Relaxed structures from a DFT study of As on Ga's site at the As core of the Frank partial of vacancy type in GaAs (F-43m)

They can include metastable forms and reference structures, such as a clean host or a free molecule. Learned potentials proposed many of the starting structures, and made any amorphous part.

The defect in the dipole's cell (As309Ga307, charge +2), relaxed in r2SCAN:
616
Lattice="21.3215 -21.2769 -1.8854 20.0624 21.2769 1.9412 0 0 16.0337" pbc="T T T"
As 23.966 -11.872 0.05
As 30.821 -11.146 0.032
Ga 26.276 -11.03 0.026
As 26.288 -8.577 0.033
Ga 28.53 -7.605 0.008
As 33.08 -7.411 0.034
Ga 7.858 -6.671 0.044
As 28.514 -5.2 0.022
Ga 24.007 -4.543 0.041
As 7.898 -4.202 0.034
Ga 30.556 -3.872 0.034
Ga 10.264 -3.684 -0.035
As 35.289 -3.716 0.05
Ga 3.353 -2.971 0.031
As 24.097 -2.11 0.038
Ga 29.537 -1.694 0.033
Ga 26.36 -1.224 0.02
As 3.498 -0.481 0.046
As 37.717 -0.348 0.049
As 19.116 -18.34 0.091
Ga 21.503 -17.578 0.093
As 21.591 -15.116 0.071
Ga 23.943 -14.333 0.057
Ga 16.949 -14.103 0.077
As 17.002 -11.637 0.071
Ga 19.345 -10.949 0.065
Ga 12.43 -10.418 0.078
As 19.378 -8.499 0.063
As 12.446 -7.963 0.089
Ga 21.698 -7.753 0.053
Ga 14.812 -7.402 0.061
Ga 35.294 -6.231 0.051
As 21.707 -5.308 0.053
As 14.845 -4.966 0.062
Ga 17.192 -4.34 0.066
Ga 37.649 -2.841 0.055
As 17.248 -1.919 0.086
Ga 19.563 -1.175 0.066
Ga 12.638 -0.765 0.083
As 12.698 1.573 0.895
As 9.51 7.635 1.703
As 7.358 6.174 1.93
As 14.085 7.672 1.88
As 16.309 11.033 1.944
Ga 11.74 11.396 1.915
As 27.454 -11.775 2.047
As 29.763 -8.137 2.028
Ga 25.146 -7.763 2.043
Ga 31.904 -6.753 2.046
As 25.15 -5.314 2.042
Ga 27.408 -4.384 2.027
As 31.89 -4.253 2.041
As 4.492 -3.858 2.035
Ga 6.877 -3.22 2.049
Ga 34.064 -2.918 2.048
As 27.724 -1.955 2.029
Ga 22.993 -1.25 2.047
As 34.069 -0.3 2.04
Ga 4.811 0.297 2.026
Ga 31.873 0.993 2.029
As 22.984 1.177 2.043
Ga 25.294 1.95 2.031
As 4.995 2.817 2.007
Ga 7.435 3.51 2.035
As 32.159 3.473 2.02
Ga 34.545 4.029 2.023
As 25.298 4.356 2.019
As 18.528 4.527 2.035
Ga 27.645 4.92 2.017
Ga 20.824 5.304 2.02
As 34.655 6.514 2.012
As 27.725 7.352 2.003
As 20.845 7.741 1.989
Ga 30.104 7.852 2.006
Ga 23.162 8.473 1.994
Ga 16.339 8.592 1.954
As 30.125 10.309 1.999
As 23.185 10.915 1.98
Ga 25.526 11.587 1.987
Ga 18.618 11.869 1.96
As 25.556 14.034 1.978
As 18.639 14.324 1.953
Ga 20.98 15.1 1.965
As 21.045 17.561 1.959
As 22.695 -18.406 2.1
Ga 17.945 -17.489 2.094
As 25.131 -15.148 2.058
As 18.069 -15.011 2.081
Ga 20.428 -14.276 2.078
Ga 27.461 -14.266 2.063
As 20.48 -11.813 2.069
As 13.549 -11.344 2.072
Ga 22.811 -11.041 2.059
Ga 15.899 -10.721 2.076
Ga 29.638 -10.592 2.083
As 22.839 -8.585 2.055
As 15.922 -8.269 2.077
As 8.957 -7.585 2.056
Ga 18.269 -7.626 2.069
Ga 11.306 -6.99 2.065
As 18.293 -5.188 2.073
As 11.318 -4.503 2.072
Ga 20.607 -4.455 2.06
Ga 13.725 -4.145 2.072
As 20.685 -2.018 2.062
As 13.705 -1.738 2.087
Ga 16.088 -1.09 2.072
As 7.147 -0.715 2.053
Ga 38.956 0.458 2.052
As 16.255 1.306 2.087
Ga 18.529 2.1 2.055
Ga 13.956 5.282 2.116
As 11.525 4.709 2.405
As 12.712 1.539 3.388
As 10.804 6.894 3.611
Ga 12.902 8.318 3.853
As 12.899 10.741 3.93
Ga 15.15 11.793 3.948
As 15.155 14.266 3.943
As 17.508 17.604 3.948
As 19.973 20.878 3.949
As 26.282 -8.576 4.049
As 12.449 -7.948 4.047
Ga 28.51 -7.573 4.036
As 33.079 -7.444 4.046
As 28.501 -5.178 4.037
Ga 30.554 -3.868 4.044
As 35.285 -3.725 4.049
Ga 3.351 -2.97 4.03
Ga 29.535 -1.691 4.017
Ga 26.363 -1.23 4.046
As 3.499 -0.48 4.004
Ga 1.163 0.396 3.997
As 30.534 0.5 4.038
Ga 35.364 0.519 4.037
As 26.395 1.149 4.045
Ga 21.855 2.018 4.046
Ga 15.047 2.132 4.01
As 35.624 3.048 4.031
Ga 3.764 3.651 3.998
As 28.736 4.114 4.041
As 21.908 4.451 4.031
Ga 31.125 4.473 4.037
Ga 24.219 5.187 4.039
Ga 17.424 5.357 4.035
As 31.214 6.93 4.016
Ga 33.578 7.473 4.02
As 24.271 7.616 3.999
As 17.435 7.785 3.975
Ga 26.613 8.265 3.986
Ga 19.737 8.587 3.993
As 26.641 10.698 3.986
As 19.747 11.033 3.972
Ga 29.016 11.232 4
Ga 22.075 11.788 3.981
As 22.115 14.243 3.972
Ga 24.468 14.946 3.984
Ga 17.476 15.137 3.956
Ga 19.876 18.4 3.958
As 19.118 -18.342 4.101
Ga 21.504 -17.582 4.107
As 21.591 -15.119 4.083
Ga 23.943 -14.339 4.077
Ga 16.949 -14.108 4.084
As 23.956 -11.876 4.067
As 17.003 -11.643 4.077
Ga 19.347 -10.951 4.075
Ga 26.26 -11.031 4.063
Ga 12.438 -10.404 4.061
As 19.38 -8.5 4.072
Ga 21.702 -7.755 4.063
Ga 14.811 -7.377 4.088
Ga 7.859 -6.661 4.064
Ga 35.286 -6.245 4.058
As 21.71 -5.31 4.063
As 14.834 -4.934 4.102
Ga 24.012 -4.546 4.051
Ga 17.186 -4.328 4.076
As 7.898 -4.189 4.073
Ga 37.645 -2.843 4.063
As 24.099 -2.113 4.054
As 17.238 -1.905 4.067
Ga 19.555 -1.166 4.054
Ga 12.683 -0.788 4.121
As 37.714 -0.349 4.053
As 19.549 1.265 4.089
As 8.562 2.591 4.077
As 15.151 4.523 4.066
Ga 10.263 -3.665 4.176
Ga 8.246 0.078 4.154
Ga 11.003 3.189 4.24
As 10.344 -1.238 4.816
Ga 28.61 1.825 4.799
Ga 9.493 7.396 5.796
As 7.336 6.15 5.913
As 13.959 7.529 5.905
As 9.593 9.917 5.858
Ga 11.695 11.346 5.933
As 27.485 -11.799 6.046
Ga 29.699 -10.641 5.988
As 29.774 -8.171 6.01
Ga 31.894 -6.76 6.043
As 31.89 -4.254 6.047
As 4.466 -3.858 6.043
As 27.742 -1.953 6.047
As 34.129 -0.331 6.048
Ga 4.662 0.329 6.033
Ga 31.933 0.871 6.039
As 22.936 1.167 6.048
Ga 25.218 1.91 6.038
As 4.95 2.816 6.006
As 32.157 3.409 6.029
Ga 7.359 3.594 6.031
Ga 34.531 4.019 6.034
As 25.338 4.338 6.026
Ga 27.67 5.056 6.023
Ga 20.804 5.293 6.035
As 34.654 6.506 6.026
As 27.712 7.452 6.01
As 20.855 7.734 5.992
Ga 30.109 7.873 6.015
Ga 16.235 8.522 5.958
Ga 23.17 8.476 6
As 30.134 10.326 6.008
As 23.188 10.916 5.987
As 16.282 10.984 5.958
Ga 25.534 11.573 5.996
Ga 18.596 11.845 5.972
As 25.561 14.026 5.991
As 18.628 14.307 5.963
Ga 20.972 15.092 5.972
As 21.042 17.556 5.963
As 22.697 -18.407 6.118
Ga 17.944 -17.489 6.103
As 25.136 -15.149 6.081
As 18.068 -15.011 6.09
Ga 20.427 -14.277 6.089
Ga 27.481 -14.303 6.066
As 20.478 -11.814 6.081
As 13.539 -11.323 6.078
Ga 22.809 -11.042 6.075
Ga 15.898 -10.732 6.081
As 22.841 -8.585 6.068
As 15.923 -8.284 6.08
Ga 25.148 -7.761 6.059
As 8.975 -7.588 6.064
Ga 18.266 -7.627 6.076
Ga 11.358 -7.105 6.077
As 25.152 -5.312 6.057
As 18.287 -5.19 6.078
As 11.407 -4.673 6.085
Ga 20.601 -4.459 6.066
Ga 27.409 -4.38 6.051
Ga 13.733 -3.999 6.101
Ga 6.831 -3.185 6.068
Ga 34.076 -2.938 6.055
As 20.652 -2.024 6.067
As 13.838 -1.54 6.142
Ga 22.967 -1.259 6.055
Ga 16.192 -1.026 6.084
As 6.919 -0.648 6.089
Ga 38.964 0.455 6.06
As 16.031 1.379 6.129
Ga 18.374 2.116 6.074
As 18.497 4.54 6.059
Ga 13.897 5.082 6.068
As 12.111 3.431 6.371
As 10.376 -1.192 7.344
Ga 28.61 1.826 7.272
As 10.705 6.86 7.8
Ga 12.824 8.217 7.917
As 12.876 10.675 7.934
Ga 28.539 -7.613 8.037
As 33.073 -7.442 8.048
As 28.516 -5.207 8.044
As 7.914 -4.182 8.05
Ga 10.275 -3.629 7.985
Ga 3.353 -2.962 8.049
Ga 26.36 -1.226 8.04
Ga 8.329 0.191 7.965
Ga 1.162 0.396 8.037
As 30.532 0.499 8.037
As 26.395 1.153 8.032
As 19.554 1.263 8.047
As 8.583 2.816 8.048
As 35.625 3.044 8.038
Ga 3.767 3.651 8.013
As 28.735 4.12 8.01
As 21.912 4.451 8.036
Ga 31.126 4.474 8.017
Ga 24.221 5.188 8.012
As 31.214 6.931 8.017
Ga 33.575 7.488 8.024
As 24.27 7.617 8.008
As 17.435 7.787 7.963
Ga 26.612 8.265 8.031
Ga 19.737 8.586 7.98
As 26.64 10.697 8.011
As 19.749 11.032 7.977
Ga 29.013 11.233 8.011
Ga 15.116 11.77 7.953
Ga 22.076 11.788 7.988
As 22.111 14.243 7.98
As 15.145 14.253 7.95
Ga 24.461 14.947 7.987
Ga 17.469 15.133 7.962
As 17.508 17.603 7.955
Ga 19.881 18.403 7.965
As 19.998 20.881 7.957
As 19.115 -18.342 8.11
Ga 21.501 -17.58 8.116
As 21.591 -15.118 8.094
Ga 23.944 -14.338 8.087
Ga 16.951 -14.104 8.094
As 23.971 -11.876 8.074
As 17.003 -11.638 8.088
Ga 26.287 -11.041 8.059
Ga 19.346 -10.949 8.084
Ga 12.432 -10.414 8.093
As 26.294 -8.585 8.056
As 19.38 -8.498 8.08
As 12.447 -7.957 8.105
Ga 21.7 -7.753 8.072
Ga 14.81 -7.386 8.075
Ga 7.866 -6.655 8.06
Ga 35.279 -6.248 8.066
As 21.707 -5.308 8.07
As 14.839 -4.947 8.076
Ga 24.008 -4.543 8.06
Ga 17.186 -4.323 8.082
Ga 30.556 -3.874 8.054
As 35.284 -3.726 8.065
Ga 37.644 -2.845 8.071
As 24.096 -2.11 8.056
As 17.233 -1.901 8.103
Ga 29.538 -1.696 8.051
Ga 19.55 -1.168 8.083
Ga 12.68 -0.571 8.124
As 3.499 -0.476 8.062
As 37.715 -0.351 8.065
Ga 35.364 0.516 8.061
Ga 21.856 2.018 8.051
Ga 10.706 4.348 8.142
As 15.108 4.532 8.111
Ga 17.387 5.359 8.07
Ga 14.927 2.131 8.238
As 12.569 1.765 8.935
Ga 9.473 7.579 9.772
As 14.094 7.672 9.917
As 9.539 10.035 9.898
Ga 11.688 11.351 9.927
Ga 29.694 -10.633 10.047
Ga 27.413 -4.392 10.049
As 4.504 -3.843 10.049
As 27.724 -1.96 10.049
As 7.173 -0.665 10.041
Ga 4.814 0.309 10.04
Ga 31.874 0.991 10.045
Ga 25.292 1.952 10.046
As 4.976 2.813 10.03
As 32.161 3.472 10.037
Ga 7.373 3.61 10.034
Ga 34.546 4.028 10.04
As 25.297 4.357 10.035
Ga 27.645 4.921 10.034
Ga 20.819 5.307 10.039
As 7.37 6.184 9.955
As 34.658 6.513 10.029
As 27.726 7.353 10.019
As 20.843 7.744 9.997
Ga 30.106 7.853 10.023
Ga 23.161 8.477 10.006
Ga 16.342 8.598 9.965
As 30.127 10.31 10.015
As 23.189 10.92 9.996
As 16.31 11.037 9.962
Ga 25.53 11.596 10.003
Ga 18.618 11.872 9.977
As 25.564 14.044 9.994
As 18.64 14.326 9.97
Ga 20.981 15.104 9.982
As 21.046 17.564 9.975
As 22.697 -18.409 10.124
Ga 17.944 -17.49 10.112
As 25.137 -15.152 10.091
As 18.07 -15.012 10.1
Ga 20.43 -14.277 10.098
Ga 27.479 -14.302 10.063
As 20.481 -11.814 10.087
As 27.484 -11.798 10.066
As 13.549 -11.344 10.086
Ga 22.813 -11.043 10.076
Ga 15.899 -10.719 10.089
As 22.843 -8.586 10.073
As 15.921 -8.266 10.087
As 29.774 -8.168 10.053
Ga 25.151 -7.764 10.06
As 8.96 -7.582 10.069
Ga 18.267 -7.622 10.083
Ga 11.308 -6.98 10.079
Ga 31.897 -6.769 10.054
As 25.152 -5.315 10.061
As 18.291 -5.183 10.085
As 11.322 -4.492 10.082
Ga 20.605 -4.452 10.075
As 31.893 -4.264 10.056
Ga 13.725 -4.109 10.084
Ga 6.891 -3.183 10.051
Ga 34.061 -2.924 10.063
As 20.68 -2.015 10.075
As 13.692 -1.704 10.095
Ga 22.988 -1.248 10.063
Ga 16.073 -1.071 10.099
As 34.07 -0.303 10.057
Ga 38.954 0.457 10.068
As 22.981 1.179 10.056
As 16.244 1.323 10.102
Ga 18.515 2.103 10.073
As 18.525 4.532 10.057
Ga 13.984 5.283 10.126
As 11.565 4.774 10.527
As 12.738 1.517 11.486
As 10.851 6.919 11.656
Ga 12.915 8.298 11.907
As 12.894 10.728 11.936
Ga 28.524 -7.591 12.047
Ga 3.353 -2.967 12.044
Ga 29.537 -1.695 12.033
As 3.5 -0.482 12.016
Ga 1.164 0.395 12.013
Ga 15.049 2.128 12.042
As 35.624 3.047 12.049
Ga 3.767 3.647 12.021
As 21.909 4.453 12.048
As 31.214 6.929 12.033
Ga 33.578 7.473 12.035
As 24.269 7.619 12.012
As 17.445 7.793 11.99
Ga 26.612 8.268 12.001
Ga 19.744 8.591 12.004
As 26.642 10.701 12.001
As 19.752 11.038 11.988
Ga 29.018 11.235 12.015
Ga 15.136 11.79 11.963
Ga 22.08 11.795 11.997
As 15.152 14.263 11.957
As 22.122 14.251 11.988
Ga 24.476 14.959 11.999
Ga 17.473 15.137 11.971
As 17.506 17.604 11.964
Ga 19.875 18.4 11.974
As 19.972 20.877 11.966
As 19.118 -18.341 12.12
Ga 21.506 -17.583 12.125
As 21.594 -15.119 12.106
Ga 23.949 -14.34 12.093
Ga 16.947 -14.108 12.099
As 23.964 -11.877 12.083
As 17.001 -11.642 12.091
Ga 26.271 -11.035 12.055
Ga 19.345 -10.95 12.089
Ga 12.437 -10.406 12.075
As 26.288 -8.579 12.067
As 19.379 -8.5 12.085
As 12.449 -7.951 12.058
Ga 21.7 -7.754 12.076
As 33.079 -7.45 12.055
Ga 14.811 -7.38 12.098
Ga 7.857 -6.664 12.073
Ga 35.284 -6.247 12.071
As 21.709 -5.309 12.076
As 28.508 -5.191 12.061
As 14.836 -4.94 12.103
Ga 24.01 -4.544 12.066
Ga 17.186 -4.329 12.091
As 7.896 -4.192 12.073
Ga 30.556 -3.872 12.057
As 35.285 -3.726 12.065
Ga 37.645 -2.844 12.079
As 24.098 -2.112 12.068
As 17.237 -1.906 12.081
Ga 19.554 -1.167 12.071
Ga 26.362 -1.23 12.06
As 37.715 -0.35 12.071
As 30.534 0.497 12.054
Ga 35.364 0.518 12.053
As 26.394 1.149 12.059
As 19.555 1.265 12.099
Ga 21.858 2.02 12.061
As 8.568 2.591 12.056
As 28.736 4.113 12.057
As 15.148 4.519 12.097
Ga 31.125 4.473 12.052
Ga 24.219 5.19 12.055
Ga 17.422 5.363 12.059
Ga 10.261 -3.677 12.186
Ga 12.681 -0.797 12.158
Ga 8.247 0.085 12.166
Ga 11.02 3.137 12.263
As 10.337 -1.257 12.832
Ga 28.611 1.824 12.814
Ga 9.613 7.304 13.831
Ga 29.705 -10.667 13.947
As 7.394 6.12 13.926
As 14.048 7.593 13.94
As 9.623 9.863 13.862
Ga 11.685 11.338 13.933
Ga 27.506 -14.294 14.024
As 29.788 -8.188 14.039
Ga 4.658 0.32 14.048
As 4.986 2.803 14.025
As 32.156 3.409 14.045
Ga 7.418 3.566 14.031
As 25.339 4.339 14.041
Ga 27.671 5.056 14.039
As 34.653 6.506 14.042
As 27.71 7.452 14.025
As 20.856 7.735 14.008
Ga 30.108 7.873 14.03
Ga 23.171 8.476 14.016
Ga 16.291 8.566 13.986
As 30.133 10.325 14.023
As 23.187 10.916 14.003
As 16.297 11.015 13.973
Ga 25.533 11.572 14.011
Ga 18.607 11.861 13.988
As 25.559 14.025 14.006
As 18.635 14.318 13.978
Ga 20.977 15.098 13.987
As 21.045 17.559 13.978
As 22.709 -18.407 14.133
Ga 17.942 -17.488 14.119
As 25.158 -15.153 14.099
As 18.065 -15.009 14.107
Ga 20.424 -14.275 14.102
As 20.477 -11.812 14.095
As 27.486 -11.798 14.054
As 13.538 -11.323 14.094
Ga 22.808 -11.038 14.083
Ga 15.897 -10.734 14.096
As 22.839 -8.582 14.081
As 15.922 -8.287 14.092
Ga 25.145 -7.758 14.067
As 8.97 -7.593 14.077
Ga 18.266 -7.631 14.091
Ga 11.356 -7.122 14.09
Ga 31.904 -6.758 14.051
As 25.151 -5.31 14.07
As 18.288 -5.195 14.091
As 11.407 -4.694 14.093
Ga 20.602 -4.461 14.081
Ga 27.409 -4.378 14.062
As 31.892 -4.252 14.063
Ga 13.741 -4.043 14.112
As 4.456 -3.872 14.057
Ga 6.821 -3.218 14.07
Ga 34.079 -2.936 14.07
As 20.656 -2.026 14.081
As 27.742 -1.951 14.06
As 13.851 -1.592 14.145
Ga 22.969 -1.259 14.07
Ga 16.202 -1.048 14.108
As 6.898 -0.695 14.073
As 34.13 -0.331 14.065
Ga 38.965 0.456 14.076
Ga 31.933 0.871 14.055
As 22.939 1.167 14.063
As 16.065 1.359 14.132
Ga 25.219 1.911 14.053
Ga 18.403 2.114 14.09
Ga 34.53 4.019 14.051
As 18.501 4.539 14.077
Ga 13.956 5.162 14.1
Ga 20.808 5.296 14.053
As 11.627 4.417 14.289
Ga 28.61 1.827 15.287
As 10.329 -1.254 15.356
As 10.858 6.662 15.831
Ga 12.811 8.244 15.909
As 12.877 10.694 15.941
Ga 8.244 0.075 15.991
As 26.395 1.154 16.048
Ga 3.787 3.646 16.016
As 28.735 4.12 16.027
Ga 31.125 4.475 16.033
Ga 24.225 5.187 16.028
As 31.213 6.932 16.033
Ga 33.573 7.488 16.04
As 24.268 7.616 16.026
As 17.45 7.788 15.991
Ga 26.61 8.262 16.047
Ga 19.749 8.584 16.006
As 26.637 10.694 16.027
As 19.749 11.03 15.994
Ga 29.01 11.229 16.026
Ga 15.121 11.78 15.97
Ga 22.075 11.784 16.005
As 22.107 14.238 15.996
As 15.148 14.261 15.966
Ga 24.455 14.937 16.004
Ga 17.472 15.136 15.978
As 17.51 17.606 15.972
Ga 19.883 18.403 15.982
As 19.999 20.881 15.974
Ga 1.164 0.396 16.054
As 30.532 0.5 16.053
Ga 35.364 0.517 16.078
As 19.566 1.256 16.066
Ga 21.866 2.016 16.069
As 8.574 2.597 16.066
As 35.624 3.045 16.055
As 21.917 4.449 16.052
As 15.096 4.538 16.136
Ga 17.392 5.36 16.084
Ga 15.033 2.148 16.223
Ga 10.989 3.289 16.331
